DFT results

Formula	Case	Functional	Remark	log10 of the forward rate coefficient in s⁻¹ at 200 °C	log10 of the forward rate coefficient in s⁻¹ at 300 °C	log10 of the forward rate coefficient in s⁻¹ at 400 °C	Common logarithm of the rate constant of the back reaction in s⁻¹ per site, at 300 °C and unit coverages
the reaction cyclo[CH(O)CHCH2CH2CHCH]* → chd* + O* on Ir(100)	chd: 1,3-cyclohexadiene	harmonic transition-state theory on optB88-vdW//rev-vdW-DF2	the same calculation in rev-vdW-DF2 missed its lab check on barriers	4.3	5.9	7.0	0.9